DFT results

Sn in place of In close to the boundary between an amorphous Al2O3 film and the underlying bixbyite-structure In2O3(001), located in bixbyite-type In2O3 at a distance of 0.9 Å from interface 1 by HSE06 (remark: one site in one model; shallow levels aren't counted) -> stable charge across the gap of bixbyite In2O3 1 e